{"compound": "monoclinic Fe7Ga3", "space_group": "C2/m, no. 12", "system": "(110) surface, film 10.5 angstroms in thickness", "method": "r2SCAN+rVV10", "remark": "doubtful: it includes the strain energy of another functional's geometry", "surface energy [J/m2]": 2.48}
{"compound": "tetragonal Ba2Au7Sn", "space_group": "P-4m2, no. 115", "system": "substitutional Zn on the Sn site, 1 in every 4 substituted", "method": "DFT (PBEsol)", "density of states within about 0.4 eV of the Fermi level [states/eV per atom]": 0.365}
{"compound": "orthorhombic YAlGeO5", "space_group": "Pbam, no. 55", "system": "substitutional Ga on the Al site, 1 in every 4 substituted", "method": "HISS", "calculated widest gap near the Fermi level [eV]": 6.991, "calculated gap between filled and empty levels [eV]": 6.991}
{"compound": "orthorhombic Au3Cu2", "space_group": "Immm, no. 71", "system": "(001) surface, film 7.5 angstroms in thickness", "method": "DFT (r2SCAN)", "mean distance to the nearest neighbour [Å]": 2.660, "distance between the film's outermost nuclei [Å]": 5.817, "shortest distance between two atoms [Å]": 2.651}
{"compound": "TiPSe", "system": "thin film exposing the (001) face, thickness t ≈ 12 Å (ordered-cell indices), Te substitution at the outermost Se sites", "method": "DFT-LDA", "density of states within about 0.2 eV of the Fermi level [states/eV per atom]": 0.364}
{"compound": "orthorhombic Sc4PAsBiSb", "space_group": "Imma, no. 74", "method": "DFT (r2SCAN)", "density of states within about 0.4 eV of the Fermi level [states/eV per atom]": 0.193, "energy of mixing from Sc4PAsBi2 and Sc4PAsSb2 in the Imma structure [meV/atom]": -10.18}
{"compound": "monoclinic Mg3Pb12Te2S10Se3", "space_group": "Cm, no. 8", "system": "middle pair", "method": "DFT (PBEsol)", "interaction energy of the pair (negative for attraction) [eV]": -0.025}
{"compound": "hexagonal CaBi", "space_group": "P6_3/mmc, no. 194", "system": "(10-10) surface, film 12.6 angstroms in thickness", "method": "DFT (r2SCAN)", "mean distance to the nearest neighbour [Å]": 3.220, "distance between the film's outermost nuclei [Å]": 10.53, "shortest distance between two atoms [Å]": 3.148}
{"compound": "Mg2CdZn4O7", "space_group": "Cm", "system": "neutral Mg vacancy (site 1 of 2), 28-atom cell", "method": "DFT (PBEsol)", "net spin moment of the cell [μB]": 1.919, "largest spin moment on one atom [μB]": 0.349}
{"compound": "Mg2Zn5O7", "space_group": "C2/m", "system": "Al substituting for Zn (site 1 of 3), 1 in 15", "method": "hybrid DFT (HSE06)", "remark": "doubtful: it includes the strain energy of another functional's geometry", "substitution energy [eV]": -1.67}
{"compound": "monoclinic YSeO3F", "space_group": "P2_1/c, no. 14", "system": "substitutional Ga on the Se site, 1 in every 4 substituted", "method": "mBEEF", "net spin moment of the cell [μB]": 1, "largest spin moment on one atom [μB]": 0.318}
{"compound": "tetragonal Fe7Si", "space_group": "I4/mmm, no. 139", "method": "PBEsol+SOC", "calculated band gap [eV]": 0.00}